DFT results

tetragonal CaCo2GeP [I4mm], same cell size and shape as SrCo2GeP
functional: OFR2
computed E_gap: 0.00 eV

rhombohedral AlInN2 [R-3m]
functional: WC
computed E_gap: 1.92 eV
observed: Al0.5In0.5N (alloy, wurtzite, P63mc): optical gap 2.56 eV (film, sputtered on sapphire, degenerate n-type 10^20-10^21 cm-3, Burstein-Moss shifted)